DFT results

DD-RSH-CAM run on tetragonal Zr3GeO8 (#121), point defect v_O, 8i site at (0.21, 0.21, 0.41) finished: spectral width of the emission at T = 300 K (h⁺ capture, initial q = -1) = 0.61 eV
DFT-r2SCAN run on cubic Mn2NbAl(100) surface (#225), top layer 2 Mn, then NbAl finished: WF = 3.71 eV
r2SCAN+rVV10 with HSE06 band edges run on cristobalite-like GeSe2 (#122), point defect Se_Ge finished: spectral width of the emission at T = 300 K (h⁺ capture, initial q = -1) = 0.39 eV
r2SCAN with HSE06 band edges run on cotunnite-type BaF2, point defect Cl_F, crystallographic site 4c, frac. coords. [0.47, 0.25, 0.83] finished: ZPL energy for electron capture by the +2 charge state = 7.50 eV, relaxation energy for electron capture in charge state +2 = 4.19 eV, luminescence peak if a centre of charge +2 captures an electron radiatively = 3.31 eV, FWHM at 300 K of the luminescence from electron capture by a centre of charge +2 = 1.27 eV